[RPBE] isolated W adatom on Cu(111) with 25% Pb in the top layer (remark: the same calculation in r2SCAN+rVV10 missed its lab check on metal adatoms; the adatom is metastable, as it's lower once it enters or rearranges the surface; functionals disagree on its spin; the added element's arrangement is assumed): adsorption energy from the free atom (negative if bound) = -3.328 eV
[r²SCAN+rVV10] isolated Mo atom on TiN(111) precovered with 1 ML of NH at the next-layer N positions (remark: this method missed its lab check on metal adatoms; a lower site may have been missed; the adatom is metastable, as it's lower once it enters or rearranges the surface; it has partly or wholly broken a bond of the surface; an idealized termination): adsorption energy from the free atom (negative if bound) = -3.762 eV
[PBEsol] single Si adatom on the Re(0001) surface (remark: not checked against measurements): adsorption energy from the free atom (negative if bound) = -5.625 eV
[PBEsol] a single Nb adatom on Mg(0001) (remark: the same calculation in r2SCAN+rVV10 missed its lab check on metal adatoms): adsorption energy from the free atom (negative if bound) = -2.988 eV
[RPBE] single Co adatom on the Ru(10-10) surface (remark: the same calculation in r2SCAN+rVV10 missed its lab check on metal adatoms; the program warned about an electronic state; the slab's magnetism may be an artefact): adsorption energy from the free atom (negative if bound) = -3.886 eV
[PBEsol] isolated manganese adatom on the (110) surface of molybdenum subjected to 3% tensile biaxial strain (remark: the same calculation in r2SCAN+rVV10 missed its lab check on metal adatoms): adsorption energy from the free atom (negative if bound) = -3.714 eV
[HSE06+D3(BJ)//r²SCAN+rVV10] single In adatom on clean MgO(100) (remark: the same calculation in r2SCAN+rVV10 missed its lab check on metal adatoms): adsorption energy from the free atom (negative if bound) = -0.923 eV
[rev-vdW-DF2] a single F adatom on monolayer WS2 (remark: not checked against measurements): adsorption energy from the free atom (negative if bound) = -1.666 eV
[PBEsol] single Fe adatom on clean GaN(10-10) (remark: the same calculation in r2SCAN+rVV10 missed its lab check on metal adatoms; the adatom is metastable, as it's lower once it enters or rearranges the surface): adsorption energy from the free atom (negative if bound) = -2.845 eV
[r²SCAN+rVV10] isolated Co adatom on Al(111) with 25% Ag in the top layer (remark: this method missed its lab check on metal adatoms; a lower site may have been missed; the adatom is metastable, as it's lower once it enters or rearranges the surface; functionals disagree on its spin; the added element's arrangement is assumed): adsorption energy from the free atom (negative if bound) = -3.069 eV
[RPBE] one Sn atom adsorbed on bare β-Mo2N-type tetragonal W2N(001) (remark: the same calculation in r2SCAN+rVV10 missed its lab check on metal adatoms; the surface is metastable, as it has a lower form): adsorption energy from the free atom (negative if bound) = -3.923 eV
[RPBE] isolated platinum adatom on the (110) surface of tantalum subjected to 3% tensile biaxial strain (remark: the same calculation in r2SCAN+rVV10 missed its lab check on metal adatoms): adsorption energy from the free atom (negative if bound) = -6.534 eV